Formula	Symmetry	System	Theory	Result
(100) Zr8Au surface	I4/mmm	14.3 Å film	DFT (LDA)	work function 2.94 eV
Ta3Pd	Pm-3n	-	WC	calculated band gap 0.00 eV
(100) RaI4 surface	P-1	5.8 Å film	DFT-PBEsol	mean distance to the nearest neighbour 3.089 Å; distance between the film's outermost nuclei 5.771 Å; shortest distance between two atoms 2.877 Å
Mg2GaAl2	P2/m	(001) surface, 20.7 Å film	DFT-HSE06	work function 4.03 eV